First-principles data

HISS gives Ni2AuCu (No. 12) (remark: doubtful) a cell volume per atom of 13.6 Å^3/atom.

hybrid DFT (HSE06) predicts that NbVW (No. 107) has a cell volume per atom of 15.5 Å^3/atom.

DFT (r2SCAN) predicts that MnGaSi (No. 139) (biaxially strained by -2% in the (001) plane) has a cell volume per atom of 12.9 Å^3/atom.

hybrid DFT (HSE06) predicts that PbSiGe6 (No. 82) (biaxially strained by +3% in the (001) plane) has a cell volume per atom of 25.3 Å^3/atom.